Computed values

At the r²SCAN with half a core hole level, an O atom (neighbours Zn at 1.86 Å (which has 3 O), Ga at 1.87 Å (4 O), Ga at 1.91 Å (4 O); 2.46 Å from the defect) at an O vacancy (charge 0; the missing O was bonded to 2 Ga and 2 Zn; nearest metals Ga at 1.4 Å, Zn at 1.6 Å, Zn at 2.3 Å, Ga at 2.4 Å and Zn at 3.5 Å) in amorphous InGaZnO4 (a-InGaZnO4) (remark: such values missed their lab check; a learned potential made the glass) shows a shift of the onset of the O K-edge absorption (relative to the same atom without the defect) of 0.04 eV and a shift of the centroid of the O K-edge absorption (relative to the same atom without the defect) of -0.07 eV.